r2SCAN+rVV10 run on amorphous HfO2 with 6.7 OH/nm², tetrakis(dimethylamido)hafnium adsorbed on a full inhibitor layer of butyltrihydroxysilane (bound by Si(nBu)(OH)3 + OH* → SiC4H11O3* + H2O; 4.2 per nm²), 1.19 nm² cell (remark: one patch of a glass that a learned potential made; the reference layer relaxed to a lower form) finished: shortest distance from the molecule's Hf to an inhibitor's H = 3.25 Å, height of the precursor's Hf above the undisturbed layer's top heavy atom = 2.0 Å, net Bader charge of the adsorbed molecule = 0.03 e